α-In2Se3-type Al2Se2Te QL, atomic order Se-Al-Se-Al-Te (bottom first), polar AbBaC form in the polar form's cell, polar form meaning the one with the fourfold metal on the bottom side by DFT (PBEsol) (remark: not checked against measurements; the gap closes away from the polar form, so it's sensitive to the k-mesh) → relative energy (polar phase set to zero) 10.23 meV per 5-atom cell
amorphous In-Ga-Zn-O (In:Ga:Zn = 4:1:1), O atom (bonded to 3 In and 1 Zn; 2.82 Å from the defect) at an O vacancy with one H 4.2 Å away (charge -1; as H on metal; the missing O was bonded to 1 In and 2 Ga; the metals nearest to the vacant site are Zn at 1.7 Å, In at 1.8 Å, In at 2.3 Å, In at 2.4 Å and Ga at 3.5 Å) by r2SCAN meta-GGA (remark: such values missed their lab check; a learned potential made the glass; metals trap two of the electrons, and in HSE06 such forms are almost never as stable as charge +1) → ¹⁷O NMR quadrupolar coupling parameter C_Q 3.92 MHz, quadrupolar asymmetry parameter ηQ 0.65
amorphous Si44O66 (SiOₓ, x = 1.5), reaction Si-O + H2 → Si-H + H-O of one molecule with one Si-O bond, one typical site, bond length 1.62 Å, attacked Si bound to 3 O and 1 Si, leaving O bound to 2 Si with a bond angle of 148° by r2SCAN on r2SCAN+rVV10 geometries (remark: the same calculation in r2SCAN+rVV10 missed its lab check on reaction energies; the glass is a bond-switching model) → overall reaction energy from the free gas molecule and guest-free glass to the product (negative if downhill) 1.89 eV
α-cristobalite SiO2(101) surface with 4.9 single silanol groups per nm², loss peak (mostly the O-H stretch of weakly hydrogen-bonded OH bonded to Si; the lower in wavenumber of 2 such) in the infrared difference spectrum (after less before, reacting groups only, field normal to the surface, 20 cm-1 line width) of the step O-H* + Hf(MeCp)2Me(OMe) → O-Hf(MeCp)2Me* + MeOH, computational cell 1.6 nm² in area by r2SCAN+rVV10 (remark: such values missed their lab check in r2SCAN+rVV10; the product may have lower forms) → harmonic vibrational frequency 3697 cm-1
SiC (F-43m), substitutional N on the C site at a perfect screw dislocation, Burgers vector 1/2⟨110⟩, line along ⟨110⟩, core structure: glide set, reconstructed with a double period, one defect per 12.3 Å of line by HSE06 on r2SCAN geometries (remark: the same calculation in r2SCAN missed its lab check in Si; for the charge and state that HSE06 prefers) → binding energy to the dislocation (positive = attractive) at a Fermi level 0.49 eV above the VBM 0.35 eV, binding energy to the dislocation (positive = attractive) at a Fermi level 2.23 eV above the VBM 1.29 eV
in-plane F diffusion in the Σ5 (210)/[001] symmetric tilt GB of BCC W by r2SCAN meta-GGA (remark: this method missed its lab check) → E(substitutional F) − E(most stable F state there) 0.00 eV, energy of F in the interstitial position above its ground-state configuration there 0.19 eV
gaseous Hguan, name: N,N'-diisopropyl-N'',N''-dimethylguanidine by binary-encounter-Bethe (BEB) theory on G0W0 levels//ωB97X-D3(BJ) (remark: not checked against measurements) → total ionization cross section at an incident electron energy of 70 eV 33.0 Å², total ionization cross section at an incident electron energy of 100 eV 32.1 Å², total ionization cross section at an incident electron energy of 200 eV 25.5 Å², total ionization cross section at an incident electron energy of 500 eV 14.9 Å², total ionization cross section at an incident electron energy of 1000 eV 9.03 Å²
gaseous TaCl4(NHtBu), name: (tert-butylamido)tetrachlorotantalum by binary-encounter-Bethe (BEB) theory on G0W0 levels//ωB97X-D3(BJ) (remark: not checked against measurements) → total ionization cross section at an incident electron energy of 100 eV 30.8 Å², total ionization cross section at an incident electron energy of 200 eV 24.0 Å², total ionization cross section at an incident electron energy of 500 eV 13.9 Å², total ionization cross section at an incident electron energy of 1000 eV 8.37 Å²